Calculated properties

Within PBEsol, HfZrVN2 (R3m, no. 160) is found to have a volume of 12.4 Å³ per atom.
Within r2SCAN, AuPbAs (P3m1, no. 156) (on the lattice of AuSbAs) (remark: without LO-TO splitting) is found to have a highest-frequency Γ mode without LO–TO splitting of 165 cm^-1.